DFT results

Within r2SCAN+rVV10, RbK3Zn4Br12 in R32 is found to have a nearest neighbours (Zn–Br) of 2.31 Å, a nearest neighbours (K–Br) of 3.19 Å and a nearest neighbours (Rb–Br) of 3.54 Å.